Computed values

formula, symmetry, method, remark, result
CrSeBr, Pmmn, r²SCAN+rVV10, -, energy above the convex hull 9 meV per atom; energy of cohesion 3.59 eV/atom; mass density 4.94 g/cm3
La4Y4Sc, I4/mmm, r2SCAN, -, mean net atomic charge of La from Bader analysis -0.03 e; mean net atomic charge of Y from Bader analysis 0.10 e; mean net atomic charge of Sc from Bader analysis -0.25 e
NaLiBaGeS4, I-4, r²SCAN shifted to the HSE06 gap, -, photon energy at which the direct absorption coefficient reaches 1 μm⁻¹ 4.23 eV; theoretical absorption onset relative to the band gap 0.69 eV; photon energy at which the direct absorption coefficient reaches 10 μm⁻¹ 4.61 eV; direct-transition absorption coefficient α(589 nm) 0.00 per μm; ideal solar cell efficiency for a 0.5 μm thick absorber with direct absorption only 0.1 %
MgZrIr, Pnma, r2SCAN, -, Zr quadrupolar coupling magnitude 9.53 MHz; max. NQR freq. (Zr) 2.82 MHz
O₁₈Ta₃Y₇, #2, r2SCAN, -, B/G 1.95; longitudinal wave velocity 6.53 km/s; transverse wave speed cT 3.60 km/s; mean acoustic wave velocity 4.02 km/s; θD 512 K; theoretical minimum κL 1.4 W/mK
Ba3Cu2PuO9, C2/m, r²SCAN+U, -, theoretical smallest direct gap 0.95 eV; theoretical energy gap including spin-orbit interaction 0.89 eV
FeNaO₄Pb, #26, r²SCAN+U, -, effective electron mass in the c direction 0.34 m_0; effective mass of electrons along the crystallographic a axis 0.34 m_0; electron effective mass me* along the b direction 0.35 m_0
Mg3AsN, P4/mbm, r²SCAN shifted to the HSE06 gap, -, long-wavelength limit of the optical refractive index n∞ 2.88; ε∞ 8.31; n(589 nm) 3.25; optical birefringence (λ → ∞) 0.008; double refraction for 589 nm light 0.008; photon energy at which the direct absorption coefficient reaches 1 μm⁻¹ 2.30 eV
Li₃Na₅O₁₄Ti₅, #1, r2SCAN, -, mean net atomic charge of Na from Bader analysis 0.87 e; mean net atomic charge of Li from Bader analysis 0.90 e; mean net atomic charge of Ti from Bader analysis 2.30 e; mean net atomic charge of O from Bader analysis -1.32 e
RbYSe4, P4/nbm, HSE06, -, theoretical smallest direct gap 2.11 eV; theoretical energy gap including spin-orbit interaction 1.25 eV
Sr5InAl5, P-6m2, r2SCAN, -, C11 69.1 GPa; C12 19.0 GPa; C13 19.6 GPa; C33 73.0 GPa; C44 17.4 GPa
AlCoRh₂, #123, r2SCAN, -, wavelength of the reflectance dip 530 nm; reflectance R(λ_dip) 54 %
B₄Hf₃Mo, #6, r2SCAN, "metallic, and in good metals electrons carry most of the heat", B/G 1.28; longitudinal wave velocity 6.32 km/s; transverse wave speed cT 3.91 km/s; mean acoustic wave velocity 4.31 km/s; θD 559 K; theoretical minimum κL 1.5 W/mK
BaOSSn, #57, r²SCAN+rVV10, -, electron occupation of the 2p subshell per oxygen atom 5.1; mean energy of the filled oxygen 2p states measured from the valence band edge -3.00 eV; electron occupation of the 3p subshell per sulfur atom 5.1; mean energy of the filled sulfur 3p states measured from the valence band edge -1.19 eV
Rb2Nb3Cl9, C2/m, r²SCAN+rVV10, -, linear pressure coefficient of Eg -37.2 meV/GPa; theoretical hydrostatic deformation potential of the gap (dE_g/dlnV) 0.55 eV; theoretical V(∂Eg^dir/∂V) 0.27 eV; K 14.8 GPa
Sc5NiGa2, Pbam, r2SCAN, -, main component Vzz of the EFG tensor at Ni -3.58 ×10²¹ V/m²; Ni-site field-gradient asymmetry parameter 0.56; Ni quadrupolar coupling magnitude 14.0 MHz; max. NQR freq. (Ni) 7.37 MHz; main component Vzz of the EFG tensor at Ga 7.31 ×10²¹ V/m²; Ga-site field-gradient asymmetry parameter 0.07